{"compound": "CaScO(BO3)", "space_group": "Pnma", "system": "(010) surface, ending in half a plane of CaScO(BO3) over CaScO(BO3), from the bulk band edges", "method": "HSE06", "electron affinity [eV]": -0.01}
{"compound": "EuPt2 (100) surface", "space_group": "No. 227", "system": "a half layer of Pt termination above Eu", "method": "r²SCAN", "surface energy [J/m²]": 1.41}
{"compound": "BaZrO3", "space_group": "No. 167", "system": "point defect F(O)", "method": "r²SCAN with HSE06 band edges", "remark": "further charges may be stable", "transition level above valence band (+1/0) [eV]": 4.70, "transition level below conduction band (+1/0) [eV]": 0.00}
{"compound": "rock-salt TiN", "space_group": "Fm-3m", "system": "dilute Sc solute on Ti's site", "method": "r²SCAN", "remark": "with a chemical potential of -2.86 eV for the replaced atom", "heat of solution from its element [eV]": -3.21}